Computed values

Within GGA-PBE, the (110) surface of Fe2PtNi in Pmmm (4.3 Å film) is found to have a work function of 4.89 eV. Within GGA-PBE, a neutral Zr-on-Pb antisite in a sheet of PbZrS2F2 (24-atom cell) (remark: doubtful) is found to have a work function of 4.98 eV. A (010) slab of VCo₂NiSi₂ in P2₁/m (film thickness 7.1 Å) was studied in r²SCAN, where its work function equals 4.86 eV. The (110) surface of Mn2NiAu in P4/mmm (4.2 Å film) was studied in GGA-PBE, where its work function equals 4.35 eV.